First-principles data

Task: estimate the PBEsol result for orthorhombic Ni2Ta (Cmmm) (in the TaRh2 lattice).
Answer: softest optical mode frequency at q = 0 (negative if unstable) -46.07 1/cm

Q: What does PET-MAD-S 1.6 (machine-learned potential) give for Sc2HfRu3Si3 (Amm2)?
A: The softest optical mode frequency at q = 0 (negative if unstable) is 117.1 1/cm.

Q: What does MACE-MPA-0 (machine-learned potential) give for rhombohedral FeRbF6 (R-3m) (remark: doubtful: it relaxed to a cell whose proportions differ from the given one's by over 8%)?
A: The softest optical mode frequency at q = 0 (negative if unstable) is 22.28 1/cm.

Task: estimate the HISS result for rhombohedral Ti3Te2Se (R32) (in the Zr3Te2Se lattice).
Answer: softest optical mode frequency at q = 0 (negative if unstable) -75.01 1/cm